| Crystal | Symmetry | Case | Method | Remark | Result |
|---|---|---|---|---|---|
| (100) Sr<sub>2</sub>Pt<sub>4</sub>Si<sub>3</sub> surface | I-4m2, #119 | film 4.1 angstroms in thickness | DFT (PBEsol) | - | work function 3.75 eV |
| BaOsCoO<sub>6</sub> | P312, #149 | neutral O vacancy defect (VO), supercell size: 27 atoms | vdW-DF2 | - | net spin moment of the cell 3.001 μB; largest spin moment on one atom 0.835 μB |
| V<sub>3</sub>RuNi<sub>3</sub>Si<sub>5</sub> | R3m, #160 | Cr at the vanadium position (Cr<sub>V</sub>) (site 2 of 3), sublattice concentration 1/9 | DFT (PBEsol) | - | substitution energy 0.68 eV |
| SnGe<sub>4</sub>S<sub>4</sub>Te | R3m, #160 | - | hybrid DFT (HSE06) | doubtful: it includes the strain energy of another functional's geometry | formation energy -0.11 eV per atom |
| ScCuB | Cmcm | (100) surface, 6.8 Å film | GAM | - | density of states within about 0.2 eV of the Fermi level 0.675 states/eV per atom |
| τ-MnAl | - | vanadium at the Al position, sublattice concentration 1/16 | r2SCAN+rVV10 | doubtful | substitution energy 0.18 eV |
| Ta2WMoN4 | P3m1 | - | optB86b-vdW | - | density of states within about 0.4 eV of the Fermi level 0.301 states/eV per atom |
| Nb<sub>3</sub>Mo<sub>2</sub>CrC<sub>4</sub>N<sub>2</sub> | C2/m, #12 | - | DFT (PBEsol) | not the ground state; doubtful | density 8.009 g/cm³; mean distance to the nearest neighbour 2.155 Å; lattice constant a 12.35 Å; lattice constant b 2.915 Å; lattice constant c 7.559 Å; β of the conventional cell 114.1 ° |
| ZrTiSn | - | thin film exposing the (001) face, ~8 Å thick, indexed on the ordered crystal's axes | DFT (r2SCAN) | - | density of states within about 0.2 eV of the Fermi level 0.856 states/eV per atom; spin polarisation near the Fermi level 12.50 %; largest spin moment on one atom 0.830 μB |
| (11-20) YNi<sub>4</sub>GaAl<sub>2</sub> surface | R-3m, #166 | film 6.0 angstroms in thickness | DFT (r2SCAN) | - | surface energy 1.71 J/m² |
| (010) BaSi surface | Pnma, #62 | film 6.1 angstroms in thickness | MVS | - | work function 2.56 eV |
| (100) RbMgBi surface | P4/nmm, #129 | film 4.9 angstroms in thickness | DFT (LDA) | - | ionization potential 3.16 eV |